Formula & Space group & System & Theory & Remark & Specific surface energy [J/m^2] \\
\hline
(110) RuIr₄Co₃ surface & P4/mmm & 9.3 Å film & DFT-PBEsol & doubtful & 3.29 \\
(311) RhCo₃ surface & Pm3̄m & 6.5 Å film & BLYP & doubtful: it includes the strain energy of another functional's geometry & 1.55 \\
(010) CaLaCuTe₃ surface & P2₁/m & 4.3 Å film & MACE-MPA-0 (machine-learned potential) & - & 0.39 \\
(110) PtAu₃ surface & P4/mmm & 4.1 Å film & TM & doubtful: it includes the strain energy of another functional's geometry & 1.72 \\
(112̄0) Pd₃Ge₄ surface & R3̄m & 5.9 Å film & DFT-HSE06 & doubtful: it includes the strain energy of another functional's geometry & 0.87 \\
Ba2In6Sn & P-3m1 & (10-10) surface, 11.7 Å film & r2SCAN+SOC & doubtful: it includes the strain energy of another functional's geometry & 0.45 \\
(110) Sc₃Pd₂ surface & P4/mmm & 9.2 Å film & SevenNet-0 (machine-learned potential) & - & 0.91 \\
(101̄0) NiSn surface & P6/mmm & 10.6 Å film & DFT-r2SCAN & - & 1.16 \\